Simulation summary

Rb2EuMgBi2 (P-4m2)
functional: r2SCAN+rVV10
Eu–Bi nearest-neighbor distance: 3.18 Å
Mg–Bi nearest-neighbor distance: 3.18 Å
Rb–Bi nearest-neighbor distance: 3.80 Å

RbMnScTe<sub>3</sub> (Cmcm)
functional: r2SCAN+rVV10
Mn–Te nearest-neighbor distance: 2.66 Å
Sc–Te nearest-neighbor distance: 2.97 Å
Rb–Te nearest-neighbor distance: 3.64 Å

C<sub>6</sub>H<sub>12</sub>ClCuNO<sub>5</sub> (Cc)
functional: r2SCAN+rVV10
H–O nearest-neighbor distance: 0.98 Å
N–H nearest-neighbor distance: 1.02 Å
H–C nearest-neighbor distance: 1.09 Å
C–O nearest-neighbor distance: 1.24 Å
N–C nearest-neighbor distance: 1.47 Å
Cu–O nearest-neighbor distance: 1.95 Å

Tl2Cu3FeTe4 (C222)
functional: r2SCAN+rVV10
Fe–Te nearest-neighbor distance: 2.61 Å
Cu–Te nearest-neighbor distance: 2.62 Å
Tl–Te nearest-neighbor distance: 3.55 Å